DFT results

HSE03+SOC predicts that the Zr-Rh-Cu compound Zr4RhCu (Cmmm, No. 65) has a density of states within about 0.2 eV of the Fermi level of 0.479 states/eV per atom.

HSE06 predicts that the Hf-Zn-In compound Hf3Zn2In (P4/mmm, No. 123) (under uniaxial strain of +0.5% in the [001] direction) has a density of states within about 0.2 eV of the Fermi level of 0.622 states/eV per atom, an energy relative to the unstrained cell of 0.155 meV/atom and a uniaxial stress, positive in tension of 0.517 GPa.

PBEsol gives the Zr-Ti-Sn compound Zr5TiSn2 (I4/mmm, No. 139) a density of states within about 0.2 eV of the Fermi level of 1.220 states/eV per atom.

r2SCAN+D3(BJ)+SOC gives the niobium molybdenum nitride NbMoN2 (Pmc2_1, No. 26) a density of states within about 0.2 eV of the Fermi level of 0.394 states/eV per atom.

HSEsol predicts that the W-Cu compound WCu2 (I4/mmm, No. 139) has a density of states within about 0.2 eV of the Fermi level of 0.419 states/eV per atom and a mean Fermi velocity of 6.522 10⁵ m/s.

r2SCAN+SOC predicts that platinum digermanide (Fm-3m, No. 225) has a density of states within about 0.2 eV of the Fermi level of 0.359 states/eV per atom.

LDA gives Hg2 Mn2 S3 Te1 (Pm, No. 6) a density of states within about 0.2 eV of the Fermi level of 0.515 states/eV per atom, a spin polarisation near the Fermi level of 8.52 % and a largest spin moment on one atom of 2.911 μB.

WC gives the Ca-Cd-Ag compound CaCdAg4 (F-43m, No. 216) a density of states within about 0.2 eV of the Fermi level of 0.504 states/eV per atom.

HSE06 predicts that Al2 As1 Ga1 N2 (P3m1, No. 156) has a density of states within about 0.2 eV of the Fermi level of 0.136 states/eV per atom.

r2SCAN-L predicts that the Pd-Cu-Sn compound PdCu4Sn (F-43m, No. 216) has a density of states within about 0.2 eV of the Fermi level of 0.482 states/eV per atom.

r2SCAN gives Ge2 Pd3 Pt3 Si1 (P-6, No. 174) a density of states within about 0.2 eV of the Fermi level of 0.190 states/eV per atom.

mBEEF predicts that the Ru-Ag-Cu compound RuAgCu2 (Pmm2, No. 25) has a density of states within about 0.2 eV of the Fermi level of 0.505 states/eV per atom and a mean Fermi velocity of 4.414 10⁵ m/s.